DFT results

* clean W(110), W(CO)6 adsorbed, 10 Pa gas pressure, 1.13 nm² cell: transition-state theory on rev-vdW-DF2//r²SCAN+rVV10 (remark: this method missed its lab check on desorption; the adsorbed molecule has a nearly broken bond) log10 θ_mol,eq (fractional, non-reactive) at 250 °C 0.0